Computed values

At the r²SCAN level, an O atom (bonded to 2 Ga; 3.48 Å from the defect) at interstitial H (charge -1; as a hydroxyl; nearest metals Ga at 2.4 Å, Ga at 2.8 Å, Zn at 2.8 Å, In at 2.9 Å and In at 3.1 Å) in amorphous multicomponent oxide with In, Ga and Zn cations in a mole ratio of 2:3:1 (remark: such values missed their lab check; a learned potential made the glass; it may ionize in a larger cell; metals trap two of the electrons, and in HSE06 such forms are almost never as stable as charge +1; includes a lasting rearrangement of the glass; the sign means little, as η is near 1) shows a ¹⁷O quadrupole coupling constant (C_Q) of 4.44 MHz and an asymmetry parameter η of the electric field gradient tensor of 0.92.

At the rev-vdW-DF2 level, Ag substituting for one Ru atom at a depth of 4.2 Å in Al/Ru-terminated RuAl(110) (remark: this method missed its lab check on pure metals) shows a formation energy of substitutional Ag on the Ru site (referenced to the elemental solids) of 0.62 eV.

According to DD-PBE0 on HSE06 geometries, a strontium-for-hafnium substitution next to a niobium-for-hafnium substitution in monoclinic hafnium oxide (P21/c) (charge -2, spin 1/2, about C1 symmetry, nucleus: O with 1 Hf at 1.98 Å, 1 Nb at 1.99 Å and 1 Sr at 2.43 Å, 1.99 Å from the atom with the most spin) (remark: the sign means little, as η is near 1) has a ¹⁷O quadrupolar coupling constant CQ of 2.04 MHz.

According to r2SCAN on r2SCAN+rVV10 geometries, a surface Zn atom (bonded to 3 O, and to F of the adsorbate; level with the adsorbate-free surface's top heavy atom; Zn-O 1.89 to 2.02 Å, Zn-adsorbate F 2.07 Å) beside reacted HF (split into F (on Zn) and H (on O)) on ZnO(10-10) (wurtzite, clean surface) (surface coverage 0.75 nm⁻²) (remark: other products may be lower) has an atoms-in-molecules (AIM) charge on Zn in the ground state of 1.32 e and a net Bader charge of the core-ionized zinc atom, core-hole charge included of 1.89 e.